1. Pd5CuZn4 (space group No. 123): r2SCAN Re(ε) at 633 nm -8.5, imaginary permittivity ε″ at 633 nm 13
2. SrPd4Al8 (space group No. 139): r2SCAN Re(ε) at 633 nm -1.1, imaginary permittivity ε″ at 633 nm 16
3. YPdPtIn (space group No. 164): r2SCAN Re(ε) at 633 nm -3.8, imaginary permittivity ε″ at 633 nm 11
4. Fe3ZnAl4 (space group No. 123): r2SCAN Re(ε) at 633 nm 6.6, imaginary permittivity ε″ at 633 nm 24